| Crystal | Symmetry | Theory | Computed VBM–CBM gap [eV] |
|---|---|---|---|
| Sc3GeSe2 | Fddd | r2SCAN+rVV10 | 0.00 |
| Ca24Hf3RuO32 | Pm-3m | HSE | 2.35 |
| Y2CoSi2 | C2/m | r²SCAN | 0.00 |
| NaCaRhH6 | F-43m | HSE | 4.20 |
| Ca18Ga17SbSe18S27 | P3m1 | HSE | 1.23 |
| AgZnInTe3 | I-42d | HSE | 1.27 |
| Ti2GeO6 | P-31m | G0W0 with spin-orbit coupling | 2.86 |
| ZnIn2SnP4 | I-4 | G0W0 with spin-orbit coupling | 1.44 |